Simulation summary

FeCo5Al4(111) slab in P4/mmm, no. 123 by r²SCAN → surface energy 2.52 J/m²
La4Y2O9 in C2/m, no. 12 by r²SCAN → density 6.29 g/cm³, energy above competing phases 34 meV/atom, cohesive energy 7.01 eV/atom
Ba2AgP in R-3m, (10-14) surface by r²SCAN → surface energy 0.34 J/m²
Zn2SeS(110) slab in I-42d, no. 122 by r²SCAN → surface energy 0.48 J/m²
Li2CaLa2Ta2SiO12 in I41/acd, no. 142 by r²SCAN → magnetic moment 0.00 μB per atom
Hf10Ta2Be4HgSi8Te4 in C2/m by r²SCAN → density 9.08 g/cm³, energy above competing phases 52 meV/atom, cohesive energy 5.61 eV/atom, states at Fermi level 0.26 per eV per atom
Nb15VMn15Si in R3m, (11-20) surface, no spin by r²SCAN → surface energy 2.75 J/m²
PaFe in Cmcm, no. 63, ISPIN = 1 by r²SCAN+rVV10 → shear modulus 28.5 GPa, Young's modulus 80.5 GPa
Hf9Pd4Au(107) slab in P4/mmm, no. 123 by r²SCAN → work function 4.02 eV
CaLuYO4 in Pnma, no. 62 by r²SCAN → shear modulus 72 GPa, Young's modulus 185 GPa
Tl4Ca8FeTiTa10O39 in P1 by r²SCAN → density 6.86 g/cm³, energy above competing phases 42 meV/atom, cohesive energy 6.52 eV/atom
V2C in P-3m1 by GGA-PBEsol → shear modulus 78 GPa, Young's modulus 210 GPa
Sc3N2H2 in R-3m by r²SCAN → magnetic moment 0.00 μB per atom
AgMgAlS3 in C2221, P on S's site by r²SCAN, against HSE06's band edges → defect's donor level, below the conduction-band bottom 2.29 eV, dopant acceptor level above the valence-band top 1.57 eV, defect's deepest level, from the nearer band edge 1.23 eV
Ba2ErNbO6 in I4/m by derived from the study of a defect (r²SCAN, against HSE06's band edges), and from the study of self-trapping (r²SCAN, with the carrier's self-interaction removed) → cost of replacing a hole by a proton -1.07 eV
LaNiGa7 in Cmcm, no. 63 by r²SCAN → density 7.00 g/cm³, energy above competing phases 49 meV/atom, cohesive energy 3.57 eV/atom, states at Fermi level 0.20 per eV per atom